Task: estimate the DFT (r2SCAN) result for Ti6CoNi5 (space group C2/m).
Answer: mean Bader charge (Ti) 1.28 e, mean Bader charge (Co) -1.19 e and mean Bader charge (Ni) -1.30 e

Task: estimate the r2SCAN+rVV10 result for C13H11CuN3O2S (space group P-1).
Answer: mean Bader charge (Cu) 1.19 e, mean Bader charge (C) 0.20 e, mean Bader charge (O) -1.20 e, mean Bader charge (N) -1.35 e, mean Bader charge (H) 0.23 e and mean Bader charge (S) 0.12 e

Q: What does DFT (r2SCAN) give for Ti6C5 (space group C2/m)?
A: The mean Bader charge (Ti) is 1.62 e and the mean Bader charge (C) is -1.94 e.

Task: estimate the DFT (r2SCAN) result for Rh2CoGa (space group Fm-3m).
Answer: mean Bader charge (Rh) -0.54 e, mean Bader charge (Co) 0.46 e and mean Bader charge (Ga) 0.63 e

Q: What does DFT (r2SCAN) give for ordered Rb1.5K0.5RhO3 (space group C2/m)?
A: The mean Bader charge (Rb) is 0.86 e, the mean Bader charge (K) is 0.86 e, the mean Bader charge (Rh) is 1.18 e and the mean Bader charge (O) is -0.97 e.

Task: estimate the DFT (r2SCAN) result for Au6SnSb (space group I4/mmm).
Answer: mean Bader charge (Au) -0.25 e, mean Bader charge (Sn) 0.88 e and mean Bader charge (Sb) 0.62 e

Q: What does r2SCAN+U give for BaCuO2 (space group C2/m)?
A: The mean Bader charge (Ba) is 1.61 e, the mean Bader charge (Cu) is 0.75 e and the mean Bader charge (O) is -1.18 e.

Q: What does DFT (r2SCAN) give for Tl2Ni3S4 (space group Fmmm)?
A: The mean Bader charge (Tl) is 0.61 e, the mean Bader charge (Ni) is 0.50 e and the mean Bader charge (S) is -0.68 e.

Task: estimate the DFT (r2SCAN) result for BaSn(AsO4)2 (space group C2/m).
Answer: mean Bader charge (Ba) 1.72 e, mean Bader charge (Sn) 2.69 e, mean Bader charge (As) 2.84 e and mean Bader charge (O) -1.26 e

Q: What does DFT (r2SCAN) give for Sc5TiPd6 (space group Immm)?
A: The mean Bader charge (Sc) is 1.60 e, the mean Bader charge (Ti) is 1.46 e and the mean Bader charge (Pd) is -1.58 e.

Task: estimate the r2SCAN+U result for VWF6 (space group R-3).
Answer: mean Bader charge (V) 1.74 e, mean Bader charge (W) 2.71 e and mean Bader charge (F) -0.74 e

Q: What does DFT (r2SCAN) give for BaCu2Zn2 (space group C2/c)?
A: The mean Bader charge (Ba) is 1.24 e, the mean Bader charge (Cu) is -0.43 e and the mean Bader charge (Zn) is -0.19 e.

Task: estimate the DFT (r2SCAN) result for ordered Ge0.0625Si0.9375 (space group P-1).
Answer: mean Bader charge (Ge) -0.30 e and mean Bader charge (Si) 0.02 e

Q: What does DFT (r2SCAN) give for ScMg6Zn6 (space group Immm)?
A: The mean Bader charge (Sc) is 1.25 e, the mean Bader charge (Mg) is 1.38 e and the mean Bader charge (Zn) is -1.50 e.

Q: What does DFT (r2SCAN) give for Ba2Zn15Ga2 (space group R-3m)?
A: The mean Bader charge (Ba) is 1.10 e, the mean Bader charge (Zn) is -0.12 e and the mean Bader charge (Ga) is -0.21 e.

Task: estimate the r2SCAN+rVV10 result for C14H10Cl4FeO2S7 (space group P-1).
Answer: mean Bader charge (Fe) 1.53 e, mean Bader charge (H) 0.07 e, mean Bader charge (C) -0.01 e, mean Bader charge (O) -1.12 e, mean Bader charge (S) 0.36 e and mean Bader charge (Cl) -0.60 e

Q: What does DFT (r2SCAN) give for SrLaN2 (space group C2/m)?
A: The mean Bader charge (Sr) is 1.41 e, the mean Bader charge (La) is 1.51 e and the mean Bader charge (N) is -1.46 e.

Task: estimate the r2SCAN+rVV10 result for Ta2Se3S6 (space group P-1).
Answer: mean Bader charge (Ta) 2.16 e, mean Bader charge (Se) 0.13 e and mean Bader charge (S) -0.79 e

Task: estimate the DFT (r2SCAN) result for TiCuP2 (space group P4/nmm).
Answer: mean Bader charge (Ti) 1.52 e, mean Bader charge (Cu) 0.20 e and mean Bader charge (P) -0.86 e

Task: estimate the r2SCAN+rVV10 result for C8H8ClCuN2 (space group P-1).
Answer: mean Bader charge (N) -1.33 e, mean Bader charge (H) 0.12 e, mean Bader charge (Cu) 0.58 e, mean Bader charge (C) 0.23 e and mean Bader charge (Cl) -0.66 e

Q: What does DFT (r2SCAN) give for BaZnO2 (space group Pna2_1)?
A: The mean Bader charge (Ba) is 1.52 e, the mean Bader charge (Zn) is 1.22 e and the mean Bader charge (O) is -1.37 e.

Task: estimate the DFT (r2SCAN) result for Sc2TiPd9 (space group P4/mmm).
Answer: mean Bader charge (Sc) 1.66 e, mean Bader charge (Ti) 1.59 e and mean Bader charge (Pd) -0.54 e

Q: What does DFT (r2SCAN) give for MnAu6In (space group P4/mmm)?
A: The mean Bader charge (Mn) is 1.09 e, the mean Bader charge (Au) is -0.33 e and the mean Bader charge (In) is 0.89 e.

Task: estimate the DFT (r2SCAN) result for LaP2 (space group P2_1/c).
Answer: mean Bader charge (La) 1.67 e and mean Bader charge (P) -0.83 e

Q: What does DFT (r2SCAN) give for La3Rh2Ge3 (space group Cmcm)?
A: The mean Bader charge (La) is 1.42 e, the mean Bader charge (Rh) is -1.06 e and the mean Bader charge (Ge) is -0.72 e.

Task: estimate the DFT (r2SCAN) result for Mn2Pt5Al (space group Pbam).
Answer: mean Bader charge (Mn) 1.08 e, mean Bader charge (Pt) -0.86 e and mean Bader charge (Al) 2.17 e

Q: What does DFT (r2SCAN) give for BaHfS3 (space group R-3c)?
A: The mean Bader charge (Ba) is 1.55 e, the mean Bader charge (Hf) is 2.27 e and the mean Bader charge (S) is -1.27 e.

Task: estimate the r2SCAN+rVV10 result for Rb5NbS4Cl2 (space group Amm2).
Answer: mean Bader charge (Rb) 0.84 e, mean Bader charge (Nb) 1.96 e, mean Bader charge (S) -1.11 e and mean Bader charge (Cl) -0.86 e

Task: estimate the r2SCAN+rVV10 result for ScSe (space group Cmcm).
Answer: mean Bader charge (Sc) 1.53 e and mean Bader charge (Se) -1.53 e

Q: What does r2SCAN+rVV10 give for Sc6GaTe5 (space group C2/m)?
A: The mean Bader charge (Sc) is 1.53 e, the mean Bader charge (Ga) is -2.13 e and the mean Bader charge (Te) is -1.41 e.

Task: estimate the DFT (r2SCAN) result for CaLaCuSeS2 (space group Cmcm).
Answer: mean Bader charge (Ca) 1.55 e, mean Bader charge (La) 1.86 e, mean Bader charge (Cu) 0.33 e, mean Bader charge (Se) -1.20 e and mean Bader charge (S) -1.27 e

Task: estimate the r2SCAN+rVV10 result for RbAgHgSe2 (space group C2/m).
Answer: mean Bader charge (Rb) 0.81 e, mean Bader charge (Ag) 0.28 e, mean Bader charge (Hg) 0.30 e and mean Bader charge (Se) -0.69 e